1. β-Si3N4, silicon–magnesium complex (Si_N–Mg_Si), charge +3, on the N site with 3 Si at 1.73 to 1.74 Å, atom: N with 4 Si at 1.84 to 1.90 Å, 4.5 Å from the defect: HSE06 ΔSCF on r2SCAN geometries (remark: such values missed their lab check) N 1s core-level shift relative to the same site in the perfect crystal 2.83 eV, N 1s core-level binding energy shift relative to the average over N sites in the perfect crystal 2.93 eV
2. Cl adatom on clean wz-ZnO(10-10), single-adatom limit: r2SCAN+rVV10 (remark: may depend on the cell and k-mesh) nearest-neighbour distance to Zn at the preferred adsorption site 2.36 Å, vertical adatom height in the most favourable adsorption site, referenced to the clean surface's outermost atom 1.81 Å, Bader charge at the most stable site -0.62 e, adatom local spin magnetic moment, magnitude, by Hirshfeld analysis at the energetically most favorable site 0.00 μ_B
3. La-doped HfO2/SiO2/Si(001), Si atom (bonded to 1 F at 1.59 Å, 1 O at 1.64 Å and 2 Si at 2.36 Å; bonded to the added F; 0.5 Å into the Si from the Si/SiO2 interface at the channel's lower face) at a Si dangling bond (backed by two Si and one O) with added F (charge 0; 0.2 Å into the amorphous SiO2 from the Si/SiO2 interface at the channel's lower face) in a stack: HSE06 ΔSCF (remark: atoms' shifts narrowly missed their lab check; one small model of the interface; the frozen core made Si's shifts 12% too large in test molecules) Si 2p CLS vs. the average BE inside defect-free Si 1.99 eV
4. GaN(0001), with three Cl for every four top Ga atoms, ligand transfer Cl* + Hacac → acac* + HCl, which hands acac to a top Ga atom (originally bonded to 3 N and 2 Cl), 1.05 nm² cell: rev-vdW-DF2//r2SCAN+rVV10 (remark: not checked against measurements; includes a rearrangement after desorption; other bonds change too; the polar slab has an unscreened field) product desorption energy -0.41 eV
5. amorphous oxide of In and Ga in the atomic ratio 1:5, In atom (bonded to 6 O and 1 H; to 5 O without the defect; 2.30 Å from the defect) at interstitial H (charge -1; as H on metal; nearest metals Ga at 1.5 Å, In at 2.3 Å, Ga at 2.3 Å, Ga at 3.5 Å and Ga at 3.5 Å): r²SCAN (remark: not checked against measurements; a learned potential made the glass; usually not the lowest form at this charge; includes a lasting rearrangement of the glass; without the cell's charged background, about 0.2 eV higher per unit of positive charge; with the core hole its sign may differ) initial-state In 1s core-level shift (CLS) from the mean In binding energy in the defect-free film 0.05 eV, ΔEB(In 1s, initial state) with respect to the same site in the defect-free cell -0.14 eV
6. gaseous PtH, name: platinum monohydride: binary-encounter-Bethe (BEB) theory on G0W0 levels//ωB97X-D3(BJ) (remark: not checked against measurements) 70 eV total electron ionisation (EI) cross-section 8.52 Å², 100 eV total electron ionisation (EI) cross-section 8.18 Å², 200 eV total electron ionisation (EI) cross-section 6.49 Å², 500 eV total electron ionisation (EI) cross-section 3.85 Å², 1000 eV total electron ionisation (EI) cross-section 2.34 Å²
7. gas-phase dissociative ionization e⁻ + ScCl2(OSiMe3) → ScCl(OSiMe3) + Cl⁺ + 2 e⁻: B2GP-PLYP-D3(BJ)//ωB97X-D3(BJ) (remark: not checked against measurements) Eth (thermochemical, 0 K) 18.17 eV
8. α-quartz SiO2(10-10) at 7.6 vicinal silanol groups/nm², etch step (*O)3Si(OH) + HCl(g) → (*O)2SiCl(OH) + *OH (HCl breaking the Si-O back bond), simulation box with 1.31 nm² in-plane area: r2SCAN+rVV10 out-of-plane dipole change per cell with the reaction products still adsorbed (relative to the surface before reaction, positive outwards) -0.07 e Å
9. polar orthorhombic (Pca21) HfO2 with uncompensated vacancies on 1.56% of the O sites, clamped to the polar phase's (001) plane at 0% biaxial strain, in its own lowest orientation, Hf32O63 cell: HSE06 on r2SCAN+rVV10 geometries (remark: not checked against measurements) ΔE_HOMO relative to the polar Pca2_1 film, aligned at the anions 0.00 eV, lowest unoccupied level relative to that of the polar Pca21 film, aligned at the anions 0.00 eV
10. amorphous oxide of In and Ga in the atomic ratio 1:1, In atom (bonded to 6 O; 2.24 Å from the defect) at an O vacancy (charge +2; the missing O was bonded to 1 In and 2 Ga; nearest metals In at 2.2 Å, Ga at 2.4 Å, Ga at 2.8 Å, In at 2.9 Å and In at 3.4 Å): r²SCAN (remark: not checked against measurements; a learned potential made the glass; includes a lasting rearrangement of the glass; without the cell's charged background, about 0.2 eV higher per unit of positive charge; with the core hole its sign may differ) initial-state In 1s core-level shift (CLS) from the mean In binding energy in the defect-free film -0.12 eV, ΔEB(In 1s, initial state) with respect to the same site in the defect-free cell -0.17 eV
11. shorted ZrO2-based FeCAP (Pca21 phase, (111) orientation) with V(111) electrodes, 6-cation-layer film, bcc-V strained to the film lattice, abrupt monodomain model, polarization referenced to the cubic fluorite phase: PBEsol on r2SCAN+rVV10 geometries (remark: not checked against measurements; an electrode reconstructed) out-of-plane electric field Ez inside the film (negative if antiparallel to P) 0.9 MV/cm
12. amorphous oxide of In and Ga in the atomic ratio 1:2, O atom (bonded to 1 In and 2 Ga; 3.61 Å from the defect) at interstitial H (charge -1; as H on metal; nearest metals In at 1.9 Å, In at 2.0 Å, Ga at 3.2 Å, Ga at 3.2 Å and In at 3.5 Å): r²SCAN (remark: not checked against measurements; a learned potential made the glass; usually not the lowest form at this charge; includes a lasting rearrangement of the glass; without the cell's charged background, about 0.2 eV higher per unit of positive charge; with the core hole its sign may differ) initial-state O 1s core-level shift (CLS) from the mean O binding energy in the defect-free film 0.27 eV, ΔEB(O 1s, initial state) with respect to the same site in the defect-free cell 0.08 eV
13. Mo substituting for Ti at the (113) twin boundary in C54 TiSi2, one solute atom per 0.72 nm², with a the shortest axis and c the longest: r²SCAN (remark: not checked against measurements; the fracture surfaces are metastable) Rice-Wang embrittlement energy per solute atom, signed negative for embrittlers and positive for cohesion enhancers, solute not redistributed after cleavage 0.45 eV, ΔW_sep (solute at its as-cleaved surface site) 0.10 J m-2, FS segregation energy of the solute from a substitutional site in bulk TiSi2, solute remaining at the site exposed by cleavage (negative = bound) 0.41 eV
14. bare (111)-oriented rhodium surface, ordered monolayer of the alkyne C8H6 (R-C≡CH → RCC* + ½ H2, R = phenyl), Γ = 4.02 molecules nm⁻², 2/cell: r2SCAN+rVV10 on rev-vdW-DF2 geometries (remark: this kind of calculation missed its lab check; such changes were mostly too negative) work function change upon coating -1.41 eV
15. amorphous In-Zn oxide (In:Zn = 1:5), O atom (bonded to 1 In and 3 Zn; 2.20 Å from the defect) at interstitial H (charge +1; as a hydroxyl; nearest metals In at 2.5 Å, Zn at 2.5 Å, Zn at 2.6 Å, Zn at 2.8 Å and Zn at 2.8 Å): r²SCAN (remark: such values missed their lab check; a learned potential made the glass; includes a lasting rearrangement of the glass) oxygen-17 quadrupolar coupling C_Q -3.31 MHz, electric field gradient asymmetry parameter 0.36
16. amorphous In-Zn oxide (In:Zn = 5:1), O atom (bonded to 2 In and 2 Zn; 3.19 Å from the defect) at an O vacancy (charge 0; the missing O was bonded to 2 In and 1 Zn; nearest metals Zn at 1.7 Å, In at 2.1 Å, In at 2.5 Å, Zn at 2.7 Å and In at 3.0 Å): HSE06 on r2SCAN geometries (remark: such values missed their lab check; a learned potential made the glass; it may ionize in a larger cell) oxygen-17 quadrupolar coupling C_Q -3.35 MHz